| formula | space group | case | method | result |
|---|---|---|---|---|
| Cu$_6$AlGa | P-6m2, hexagonal | - | PBEsol | density of states within about 0.2 eV of the Fermi level 0.309 states/eV per atom |
| Ti3Pt2Si | P4/mmm | on the lattice of Ti3Pt2Ga | LDA | density of states within about 0.2 eV of the Fermi level 0.935 states/eV per atom |
| L12 TaRh$_3$ | Pm-3m, cubic | sheared by +6.75% between the [110] and [001] axes | HSE06 | density of states within about 0.2 eV of the Fermi level 0.349 states/eV per atom; mean Fermi velocity 6.882 10⁵ m/s; energy relative to the unstrained cell 42.96 meV/atom; shear stress 14.21 GPa |
| Ge$_3$Si$_2$C | I-4m2, tetragonal | +0.5% (001) biaxial strain | GFN1-xTB (tight binding) | density of states within about 0.2 eV of the Fermi level 0.050 states/eV per atom; energy relative to the unstrained cell 0.414 meV/atom; mean in-plane stress, positive in tension 0.691 GPa |